First-principles data

Q: What does PBE give for orthorhombic PtCoNi2B2 (Fmm2) (on the lattice of MnCoNi2B2)?
A: The calculated band gap is 0.00 eV.

Q: What does CHGNet 0.3.0 (machine-learned potential) give for hcp nickel (remark: without LO-TO splitting)?
A: The top optical phonon is 290 cm⁻¹.